DFT results

crystal & method & calculated smallest valence-to-conduction band gap at the same k-point [eV] & expt. \\
\hline
alpha-NaFeO2-type LiInSe2 & PBE0@PBE & 2.446 & LiInSe2 (Pna21): band gap = 2.83 eV (298 K) \\